Calculations on tetragonal RbMn2SbS [I4mm] with r2SCAN yield a total magnetic moment per atom of 0.00 μB per atom.
With r2SCAN, we obtain for RbBiSe2 [R-3m] a total magnetic moment per atom of 0.00 μB per atom.
With r2SCAN, we obtain for NaLi4NBr2 [R-3m] a total magnetic moment per atom of 0.00 μB per atom.
With PBE, we obtain for CaIBr [I4/m] a total magnetic moment per atom of 0.00 μB per atom.
Calculations on hexagonal UPd3Be2 [P6/mmm] with PBE yield a total magnetic moment per atom of 0.00 μB per atom.
With r2SCAN+U, we obtain for MgNi2Cl6 [Fdd2] a total magnetic moment per atom of 0.44 μB per atom.
With r2SCAN, we obtain for orthorhombic BaCuScTe3 [Cmcm] a total magnetic moment per atom of 0.00 μB per atom.
With r2SCAN+rVV10, we obtain for monoclinic La2ThGeSe3 [Cc] a total magnetic moment per atom of 0.00 μB per atom.
Calculations on tetragonal Hf3Nb2N6 [P4/mmm] with r2SCAN yield a total magnetic moment per atom of 0.00 μB per atom.
With r2SCAN, we obtain for ZrIr4Be [P4/nmm] a total magnetic moment per atom of 0.00 μB per atom.
Calculations on trigonal BaPb2F6 [P-3m1] with PBE yield a total magnetic moment per atom of 0.00 μB per atom.
With r2SCAN+U, we obtain for orthorhombic Mn2FeOF5 [Pca21] a total magnetic moment per atom of 0.00 μB per atom.